DFT results

Compound; Symmetry; Case; Functional; Remark; Result
fluorinated (1̄11) face of monoclinic-phase HfO₂ carrying 18.3 fluorine atoms per square nanometer; -; "surface Hf atom (bonded to 3 O and 4 F, and to O of the adsorbate; 2.2 Å below the adsorbate-free surface's top heavy atom) beside intact adsorbed W(CO)6, adsorbed at an areal density of 0.76/nm²"; r2SCAN on r2SCAN+rVV10 geometries; "the surface is metastable, as it has a lower form; a bond of the surface opens; less sure, as electrons probably drifted into a level that the hole pulls down"; Bader charge of Hf (with the core hole, counting its charge) 2.83 e
a-SiO₂ with 2.1 OSiMe3/nm² and 2.1 OH/nm²; -; Hf atom (bonded to 4 Cl, and to 2 O of the surface) of intact adsorbed HfCl4, adsorbed at an areal density of 0.69/nm²; r2SCAN on r2SCAN+rVV10 geometries; "one small patch, and a learned potential made the glass; the surface is metastable, as it has a lower form"; "Bader charge of Hf (ground state) 2.45 e; Bader charge of Hf (with the core hole, counting its charge) 2.47 e; adsorbate's gain of Bader electrons with the core hole (which overstates the charge transfer) 0.17"
Hf-for-Ru substitution in amorphous Ru₅₀Ti₅₀; -; unweighted average over sites; DFT-r2SCAN; a learned potential made the glass; "Bader charge of Hf 0.80 e; Bader volume of Hf 16.2 Å³; magnetic moment of Hf 0 μB; distance from Hf to its nearest atom 2.56 Å"
ordered Hf₀.₅Zr₀.₅O₂; Pc, no. 7; complex of yttrium incorporated on the zirconium sublattice and nitrogen incorporated on the oxygen sublattice (YZr–NO), polar orthorhombic phase, Hf and Zr in alternate (001) planes, charge 0, on the O site with 2 Hf at 2.04 to 2.13 Å and 1 Zr at 2.17 Å, atom: Hf with 6 O at 2.05 to 2.21 Å and 1 N at 2.14 Å, 2.1 Å from the defect; DFT-r2SCAN; -; "Bader charge of Hf (ground state) 2.58 e; change in the Bader charge of Hf (from the perfect crystal) -0.08 e"